Within HSEsol, orthorhombic Ga3AlP4 [Pmn21, No. 31] is found to have a ΔEf of -0.55 eV/atom. Within HSE, tetragonal CdIn2GeP4 [I-42m, No. 121] is found to have a ΔEf of -0.24 eV/atom. Within r²SCAN, orthorhombic Tl4BaSe7 [Pmn21, No. 31] is found to have a high-frequency dielectric constant of 10.62. BeTe [R3m] was studied in r²SCAN, where its ΔEf equals -0.46 eV/atom. orthorhombic sodium ditungstate [Ima2, No. 46] was studied in r²SCAN, where its ρ equals 6.19 g cm⁻³, its ΔE vs. competing phases equals 50 meV atom⁻¹ and its cohesive energy equals 5.74 eV/atom. PtSnS [P213] was studied in HSE, where its ΔEf equals -0.68 eV/atom. Within HSE06 with spin-orbit coupling, tetragonal zirconium dioxide is found to have an Eg,dir − Eg (HSE06+SOC) of 0.08 eV and a HSE06 band gap reduction due to spin-orbit coupling of 0.00 eV. The (111) surface plane of triclinic Ga3OBr5 [P-1, No. 2] was studied in r2SCAN+rVV10, where its surface energy σ equals 0.18 J/m^2. monoclinic CsRbCd2Al2Te6 [C2/c, No. 15] (temperature: 300) was studied in r²SCAN, where its c-axis κ_lat at 300 K from first-principles Boltzmann transport (r²SCAN) equals 0.16 W/(m K). tetragonal Y5Os2Si [I4/mcm, No. 140] was studied in r²SCAN, where its net magnetic moment μ equals 0.00 μB/atom. Within r²SCAN, hexagonal Zr5Sb3 [P63/mcm, No. 193] (remark: the magnetic order is undecided) is found to have a site magnetic moment (max.) of 0.22 μB, a saturation magnetization of 0.09 T, an absolute value of the spin polarization at EF of 23 % and an energy by which FM order is favored over the best competing order of 2 meV per magnetic atom. trigonal Mg4CdSe5 [P3m1, No. 156] was studied in r2SCAN+rVV10, where its ρ equals 3.78 g cm⁻³, its ΔE vs. competing phases equals 17 meV atom⁻¹ and its cohesive energy equals 3.52 eV/atom. trigonal NiS2O6F2 [P-3, No. 147] was studied in Boltzmann equation in r2SCAN+U+rVV10, where its proportion of κ_lat due to intermode phonon tunnelling at 300 K (Boltzmann transport, r²SCAN+U) equals 8.66 % and its average phonon linewidth-to-frequency ratio at 300 K from the Boltzmann transport equation with r2SCAN+U equals 2.96 %. The (321) surface plane of c-hafnium(IV) nitride was studied in r²SCAN, where its surface energy σ equals 2.10 J/m^2. Within r2SCAN+rVV10 with the gap of G₀W₀@r2SCAN, with independent particles, orthorhombic IrTe3 [Pnnm, No. 58] (gap: G0W0, wavelength: 365, period: 100, width: 30, height: 150) is found to have a real part of the film's complex refractive index at 365 nm of 3.38 and a film extinction coefficient at 365 nm of 2.76. orthorhombic germanium(IV) sulfide [Cmmm, No. 65] was studied in DD-r2SCANH with spin-orbit coupling, where its calculated VBM–CBM gap equals 2.81 eV. Measurements on GeS2 (amorphous) find an optical gap of 3.07 eV (298 K, Tauc gap). triclinic Gd3Y13O24 [P1, No. 1] was studied in Meep, on r2SCAN with the gap of HSE06, where its wire-grid extinction ratio (ER) at λ = 193 nm equals 7.1 dB and its TM transmittance of the wire-grid polarizer at 193 nm equals 58 %. SnGeO4 [I41md] (temperature: 300) was studied in HSE, where its κL along the highest-κL direction (BTE, HSE06, 300 K) equals 24.75 W/(m K), its Tr(κL)/3 of the isotope-pure crystal at 300 K from the phonon Boltzmann equation with HSE06 equals 18.04 W/(m K), its 4-phonon scattering normalised by total scattering for heat-transporting modes at 300 K (phonon Boltzmann equation, HSE06 hybrid DFT) equals 4.8 %, its thermal-conductivity-weighted median phonon mean free path at 300 K from HSE06 BTE calculations equals 47.4 nm, its lattice contribution to the a-axis thermal conductivity at 300 K (HSE06 + BTE) equals 13.98 W/(m K) and its b-axis lattice thermal conductivity at 300 K (HSE06, phonon BTE) equals 13.98 W/(m K). monoclinic Al2SnO5 [P2/m, No. 10] was studied in HSE, where its calculated min. direct gap equals 3.95 eV and its calculated band gap in the presence of spin-orbit coupling equals 3.94 eV. Within r2SCAN, at 300 K with vibrations, cubic ScTiCoZn [F-43m, No. 216] is found to have a mean atomic volume at T = 300 K (r²SCAN, lattice vibrations included) of 15.91 Å³ per atom. Within harmonic phonons (r2SCAN, with PBEsol+U's Born charges), triclinic Li2CuNi7TiO11 [P1, No. 1] is found to have a minimum optical phonon frequency at q = 0 (r2SCAN, imaginary given as negative) of 134 cm⁻¹, a r2SCAN wavenumber of the highest optical mode at Γ excluding the non-analytical term of 612 cm⁻¹, a lowest wavenumber of the cell-doubling phonons calculated with r2SCAN (negative if imaginary) of 59 cm⁻¹, a phonon ω_min (r2SCAN, negative if imaginary, else 0) of 0 cm⁻¹, a r²SCAN maximum phonon frequency ω_max of 648 cm⁻¹ and a phonon DOS centroid (r2SCAN) of 327 cm⁻¹. Within Boltzmann equation in PET-MAD, on a structure that the potential relaxed and DFT didn't, with Sb's mass set to 180.9, tetragonal aluminum antimonate [I41md, No. 109] (temperature: 300, mass of: Sb, mass: 180.9) is found to have a direction-averaged lattice thermal conductivity κ_lat at 300 K from the phonon BTE with a machine learning potential and one element's atomic mass altered of 25.85 W/(m K), a largest principal value of the MLIP-BTE lattice thermal conductivity tensor at 300 K after mass substitution on one element of 30.98 W/(m K), a Boltzmann-transport lattice thermal conductivity κl along the poorest-conducting direction at 300 K from a machine-learned force field after mass substitution on one element of 23.29 W/(m K), a lattice thermal conductivity anisotropy ratio κ_max/κ_min at 300 K (BTE, machine-learned potential, one element's mass changed) of 1.33, an average κL at 300 K without isotope scattering (MLIP, BTE, one element's mass altered) of 26.11 W/(m K) and a MLIP-BTE average phonon linewidth normalized by frequency at 300 K with mass substitution on one element of 0.80 %. Within r2SCAN+U, monoclinic La2FeInO6 [C2/m, No. 12] is found to have a shear modulus of elasticity of 63 GPa and a modulus of elasticity of 169 GPa. Within r²SCAN, cubic Zr3Pt3Sb4 [I-43d, No. 220] is found to have a net magnetic moment μ of 0.00 μB/atom.